Task: estimate the r²SCAN+rVV10 result for a single B adatom on bare TaC(100).
Answer: shortest distance to an C atom at the transition state of the lowest-barrier hop 1.60 angstrom, h$_{TS}$ of the easiest hop (zero at the clean surface's outermost atom) 1.17 angstrom, QTAIM (Bader) charge at the saddle point of the lowest-barrier hop 0.16 e and size of the adatom's Hirshfeld spin moment at the activated state of the easiest hop 0.00 μ_B